Simulation summary

Calculations on Lu2Tc3In (P6_3/mmc) with r²SCAN yield a ΔE_f of -0.28 eV per atom.
With r2SCANh, we obtain for Ca23ThHfW7O48 (P-1) a ΔE_f of -3.09 eV per atom.
Calculations on Ge4Te3Se4 (P-1) with r2SCAN+rVV10 yield a ΔE_f of -0.14 eV per atom.
Calculations on Ni4Al3Si2 (R-3m) with r²SCAN yield a ΔE_f of -0.56 eV per atom.
With r2SCAN+rVV10, we obtain for CaAlSbTe (P6_3mc) a ΔE_f of -0.90 eV per atom.
With LDA, we obtain for Zr2IrAu2Zn (Amm2) a ΔE_f of -0.63 eV per atom.
Calculations on NiPt7 (P-43m) with r²SCAN yield a ΔE_f of -0.05 eV per atom.
Calculations on YAsO3 (Pnma) with HSE yield a ΔE_f of -2.46 eV per atom.
With r²SCAN, we obtain for ScZr7Al6 (P-6m2) a ΔE_f of -0.50 eV per atom.
With r²SCAN, we obtain for LaNi2As2 (Pnma) a ΔE_f of -0.94 eV per atom.
With r2SCAN+U, we obtain for Sr3Ca3Mn5TiO18 (P3) a ΔE_f of -2.67 eV per atom.
Calculations on CuNbS2 (R3m) with optB86b-vdW yield a ΔE_f of -0.90 eV per atom.